Formula	System	Theory	Remark	Result
dried amorphous SiO2, with strained, exposed Si and 1.4 free OH per nm²	C atom (bonded to 2 H, O and C) of intact adsorbed BuOH, coverage 0.69 per nm²	HSE06 ΔSCF on r²SCAN+rVV10 geometries	not checked against measurements; one small patch, and a learned potential made the glass; the surface is metastable, as it has a lower form	core-level C 1s binding-energy shift (relative to C bonded to 2 H, O and C in gaseous BuOH) 1.20 eV
bare (0001)-oriented ruthenium surface	C atom (in C2H5; bonded to 2 H and C, and to 2 Ru of the surface) of reacted EtI (split into C2H5 (on Ru) and I (on Ru)), θ = 0.99 nm⁻²	r²SCAN ΔSCF on r²SCAN+rVV10 geometries	not checked against measurements; other products may be lower	core-level C 1s binding-energy shift (relative to C bonded to 2 H, C and I in gaseous EtI, after adding the adsorbate-free surface's work function) -2.64 eV; initial-state part of the C 1s shift (relative to C bonded to 2 H, C and I in gaseous EtI, after adding the adsorbate-free surface's work function) 0.36 eV; final-state (screening) part of the C 1s shift (relative to C bonded to 2 H, C and I in gaseous EtI, after adding the adsorbate-free surface's work function) -3.00 eV
amorphous Al2O3 with 7.2 OH per nm²	C atom (in C12H33HfN4; bonded to 2 H, N and C; C-N 1.48 Å, C-C 1.52 Å) of reacted Hf(NEtMe)4 (turned into C12H33HfN4 (with H from the slab, on O)), coverage 0.45 per nm²	PBEsol ΔSCF on r²SCAN+rVV10 geometries	not checked against measurements; one small patch, and a learned potential made the glass; the surface is metastable, as it has a lower form; other products may be lower	C 1s XPS peak shift in binding energy, referenced to C with bonds to 2 H, N and C in Hf(NEtMe)4 vapour 0.36 eV
Mo(110) surface with a 1/2 ML (2×1) oxygen overlayer in threefold sites	C atom (bonded to 3 H and O) of intact adsorbed SiMe3(OMe), θ = 0.89 nm⁻²	PBEsol ΔSCF on r²SCAN+rVV10 geometries	not checked against measurements; at best metastable, as a reacted form is lower	core-level C 1s binding-energy shift (relative to C bonded to 3 H and O in gaseous SiMe3(OMe), after adding the adsorbate-free surface's work function) -0.88 eV